DFT results

r2SCAN predicts that vanadium (V, which isn't a vacancy) on Si's site in diamond cubic Si (Fd-3m) (remark: this charge state isn't settled) has a distance between V and its nearest neighbor Si in the 0 charge state of 2.45 Å and an off-centre displacement of the V atom at charge 0 of 0.30 Å.